We ran B3LYP-D4/C-PCM with no outer waters on the uncharged aqueous species [LaCl2(OH)(H2O)4] (distorted pentagonal bipyramidal, singlet) and found that its highest harmonic wavenumber is 3872 cm-1.
We ran B3LYP-D4/C-PCM with no outer waters on [Hf(HPO4)(OH)(H2O)4]+ in water (pentagonal bipyramidal, singlet, ligand bound by 2 phosphoryl O, protonated at phosphoryl O; ligand, in any protonation state: phosphate) and found that its highest harmonic wavenumber is 3906 cm-1.
We ran B3LYP-D4/C-PCM with no outer waters on [Ce(C6H6O7)(H2O)6]+ in water (capped square antiprismatic, doublet, ligand bound by 1 alcohol OH and 2 carboxyl O, protonated at carboxyl O and coordinated alcohol O; ligand, in any protonation state: citrate) and found that its highest harmonic wavenumber is 3839 cm-1.
When [Zn(C6H18N4)(H2O)2]²⁺ in aqueous solution (distorted octahedral, singlet, ligand bound by 4 amine N; ligand, in any protonation state: triethylenetetramine) is calculated with B3LYP-D4/C-PCM with no outer waters, the highest harmonic wavenumber is 3837 cm-1.